| Compound | Symmetry | Case | Functional | Density of states within about 0.4 eV of the Fermi level [states/eV per atom] |
|---|---|---|---|---|
| GaSc2YN | No. 123 | neutral O in an interstitial position, 30-atom cell | DFT-LDA | 0.443 |